Calculated properties

When NiAsTe (Pmn21, #31) is calculated with GGA-PBEsol, the Debye temperature from elastic constants is 306.7 K. We ran GGA-PBEsol on CaMg2P2 (P-3m1, #164) and found that its heat of formation is -1.0 eV/atom. We ran AM05 on YLu3S8 (P1) (remark: doubtful: it includes the strain energy of another functional's geometry) and found that its heat of formation is -1.6 eV/atom. When half-Heusler HfIrSb is calculated with vdW-DF2, the lowest ω_opt(Γ) (< 0 if imaginary) is 138.4 cm⁻¹. We ran HSE on ordered CsIn0.5Ga0.5Se2 (C2, #5) and found that its frequency of the highest optical mode at Γ in the computed cell is 266.7 cm⁻¹ and its formation energy referenced to the C2/c phases of CsGaSe2 and CsInSe2 is 4.964 meV atom⁻¹. We ran LMBJ on HfPbO4 (I-4m2, #119) (constrained to the HfSnO4 lattice) and found that its calculated E_g is 3.3 eV. When LiZrRuAs (F-43m, #216) is calculated with GGA-PBEsol, the electron band mass is 0.37 m₀. We ran HSE on SiGe2S6 (Fdd2, #43) (remark: doubtful: it includes the strain energy of another functional's geometry) and found that its formation energy referenced to the Fdd2 phases of GeS2 and SiS2 is 0.179 meV atom⁻¹. We ran vdW-DF-cx on NbNi2In (P4/mmm, #123) and found that its heat of formation is -0.1 eV/atom. When ordered Sb2Se2Te0.5S0.5 (P2/m, #10) (-1.5% (001) biaxial strain) is calculated with HSE06+D3(BJ), the calculated E_g is 0.1 eV. When BeZn3Se4 (Pm, #6) is calculated with r²SCAN0, the calculated E_g is 4.0 eV. When CdZn4S4Se (R3m) is calculated with r²SCAN, the heat of formation is -0.9 eV/atom.